Computed values

* Mn3O(CN2)2 (space group R-3m): r2SCAN meta-GGA net magnetic moment 0.00 μB/atom
* CdI2-type manganese diiodide: r2SCAN meta-GGA volume 35.5 Å³/atom
* Nb2Co2GaSb (space group R3m): HSE06 hybrid DFT calculated band gap 1.29 eV
* AsN3S20Cl4 (space group Pm): r2SCAN+D4 density 1.92 g/cm³, energy above competing phases 140 meV/atom